Calculated properties

beta-gallium oxide (space group C2/m), calcium–indium defect pair (Ca_{Ga}–In_{Ga}), charge +1, spin 1, on the Ga site with 6 O at a mean 2.00 Å and the Ga site with 6 O at a mean 2.00 Å, about C1 symmetry, nucleus: Ga with 6 O at 1.93 to 2.07 Å, 5.26 Å from the atom with the most spin by hybrid DFT (HSE06) (remark: the isotropic part lacks core polarization) → ⁶⁹Ga isotropic hyperfine coupling -22.4 MHz, dipolar hyperfine coupling T(⁶⁹Ga) (A∥ = A_iso + 2T) -0.31 MHz
wurtzite gallium nitride (space group P63mc), calcium–tin defect pair (Ca_{Ga}–Sn_{Ga}), charge +1, spin 1/2, about C1 symmetry, nucleus: Ga with 4 N at 1.93 to 1.95 Å, 4.65 Å from the atom with the most spin by r2SCAN on HSE06 geometries (remark: the isotropic part lacks core polarization; in a test radical the isotropic part was over 25% off the all-electron value) → ⁶⁹Ga isotropic hyperfine coupling -15.8 MHz, dipolar hyperfine coupling T(⁶⁹Ga) (A∥ = A_iso + 2T) 3.42 MHz